Computed values

Si45Se36Te19 glass was studied in r²SCAN with HSE06's shift (remark: a learned potential made the glass; this method failed a lab check: Tauc gap, between like materials), where its calculated Tauc band gap equals 1.82 eV. Within r²SCAN with HSE06's shift, amorphous As31In7Se62 (remark: a learned potential made the glass) is found to have an index of refraction at 1550 nm of 2.936. Within r²SCAN+rVV10, 30.8Nb2O5-23.1Ta2O5-35.4TiO2-10.8SiO2 glass (mol%) (remark: a learned potential made the glass) is found to have a density of 5.139 g/cm3, a modulus of elasticity of 79.4 GPa, an average cation CN of 5.43, an average bond length of 1.929 Å and a formation energy E_f of -2.98 eV per atom. Within r2SCAN, La0.55Si0.45O1.212N0.342 glass (remark: a learned potential made the glass) is found to have a static relative permittivity of 17.1. 38.9In2O3-34.7SnO2-26.4WO3 glass (mol%) was studied in r²SCAN+rVV10 (remark: a learned potential made the glass), where its density equals 6.789 g/cm3, its modulus of elasticity equals 94.6 GPa, its average cation CN equals 5.66, its average bond length equals 2.083 Å and its formation energy E_f equals -1.89 eV per atom. Within r2SCAN, As48Ga14Se38 glass (remark: a learned potential made the glass) is found to have a static relative permittivity of 14.1. Si27Te37Se26S10 glass was studied in r²SCAN with HSE06's shift (remark: a learned potential made the glass; this method failed a lab check: Tauc gap, between like materials), where its calculated Tauc band gap equals 1.41 eV. 59.2SiO2-18.3Al2O3-22.5ZrO2 glass (mol%) was studied in r²SCAN with HSE06's shift (remark: a learned potential made the glass), where its calculated Tauc band gap equals 5.80 eV and its index of refraction at 633 nm equals 1.676. 47.1Nb2O5-52.9ZrO2 glass (mol%) was studied in r2SCAN (remark: a learned potential made the glass), where its static relative permittivity equals 23.4. amorphous Al84Sc11Ta5 oxide was studied in r2SCAN (remark: a learned potential made the glass), where its static relative permittivity equals 11.8. Within r²SCAN+rVV10, 78.8SiO2-21.2La2O3 glass (mol%) (remark: a learned potential made the glass) is found to have a density of 3.983 g/cm3, a modulus of elasticity of 73.7 GPa, an average cation CN of 5.07, an average bond length of 2.056 Å and a formation energy E_f of -3.28 eV per atom. Within r²SCAN+rVV10, As26Ge16Se58 glass (remark: a learned potential made the glass) is found to have a density of 4.316 g/cm3, a modulus of elasticity of 15.7 GPa, a mean coordination number ⟨r⟩ of 2.58, an average bond length of 2.410 Å and a formation energy E_f of -0.108 eV per atom. 42.1ZrO2-40.9HfO2-17La2O3 glass (mol%) was studied in r²SCAN with HSE06's shift (remark: a learned potential made the glass), where its calculated Tauc band gap equals 5.25 eV and its index of refraction at 633 nm equals 2.098. 37.9La2O3-40SiO2-22.1HfO2 glass (mol%) was studied in r2SCAN (remark: a learned potential made the glass), where its static relative permittivity equals 17.1. 62.6Nb2O5-37.4SiO2 glass (mol%) was studied in r2SCAN (remark: a learned potential made the glass), where its static relative permittivity equals 17.3. amorphous Ge9Te71S20 was studied in r²SCAN with HSE06's shift (remark: a learned potential made the glass; this method failed a lab check: Tauc gap, between like materials), where its calculated Tauc band gap equals 0.583 eV. Sb38Ge25Se37 glass was studied in r2SCAN (remark: a learned potential made the glass), where its static relative permittivity equals 29.6. 87SnO2-13Ga2O3 glass (mol%) was studied in r²SCAN+rVV10 (remark: a learned potential made the glass), where its density equals 6.454 g/cm3, its modulus of elasticity equals 143 GPa, its average cation CN equals 5.77, its average bond length equals 2.043 Å and its formation energy E_f equals -1.79 eV per atom. Within r²SCAN with HSE06's shift, Al0.53Si0.47O1.417N0.212 glass (remark: a learned potential made the glass) is found to have a calculated Tauc band gap of 5.82 eV and an index of refraction at 633 nm of 1.660. SiO0.563N0.958 glass was studied in r2SCAN (remark: a learned potential made the glass), where its static relative permittivity equals 7.21. 23.5La2O3-40.7TiO2-35.8ZrO2 glass (mol%) was studied in r2SCAN (remark: a learned potential made the glass), where its static relative permittivity equals 23.9. 24.2Al2O3-40.3GeO2-25.5ZrO2-10.1La2O3 glass (mol%) was studied in r²SCAN with HSE06's shift (remark: a learned potential made the glass), where its calculated Tauc band gap equals 5.28 eV and its index of refraction at 633 nm equals 1.877. Within r²SCAN with HSE06's shift, amorphous Hf61Zr23Si16 oxynitride with 39% N (remark: a learned potential made the glass) is found to have a calculated Tauc band gap of 3.59 eV and an index of refraction at 633 nm of 2.332. 62ZrO2·38HfO2 glass was studied in r2SCAN (remark: a learned potential made the glass), where its static relative permittivity equals 21.7.